Computed values

Formula	System	Functional	Remark	Result
Si-I	tin–nitrogen complex (Sn_Si–Nᵢ), charge +1, Cs symmetry, local vibrational mode: the highest of 3	HSE06 at r2SCAN's lattice	the structure may be metastable in r2SCAN	harmonic mode frequency ω (64-site supercell, Brillouin zone sampled at one point) 955 1/cm
SiO₂(101) (α-cristobalite, 4.9 single silanols/nm²)	loss peak (mostly the O-H stretch of weakly hydrogen-bonded OH bonded to Si) in the infrared difference spectrum (after less before, reacting groups only, field normal to the surface, 20 cm-1 line width) of the step O-H* + SiH3(NiPr2) → O-SiH3* + HNiPr2, 1.6 nm² cell	r2SCAN+rVV10	such values missed their lab check in r2SCAN+rVV10; the product may have lower forms	vibrational frequency in the harmonic approximation 3697 1/cm
β-Si3N4(0001) with 6.0 NH2 and 6.0 NH per nm²	band of the rock of NH2 bonded to Si (the 2nd highest in wavenumber of 3 such; one mode per cell) at the reacting site after the step N-H* + Hf(NEtMe)4 → N-Hf(NEtMe)3* + HNEtMe, 1.5 nm² cell	rev-vdW-DF2	such values missed their lab check in r2SCAN+rVV10; the product may have lower forms; less sure, as it couples to atoms that were held	vibrational frequency in the harmonic approximation 838 1/cm
hydroxylated monoclinic HfO₂(1̄11) with terminal and bridging OH densities of 2.3 and 2.3 nm⁻² respectively	band of the skeletal bend at CH bonded to two C (mixed with the skeletal bend at C bonded to two C and N; the 2nd highest in wavenumber of 3 such; 2 modes per cell) at the reacting site after the step OH* + aniline → NHPh* + H2O, 1.3 nm² cell	DFT-PBEsol	such values missed their lab check in r2SCAN+rVV10; the product may have lower forms	intensity-weighted harmonic frequency ΣI_iω_i/ΣI_i 593 1/cm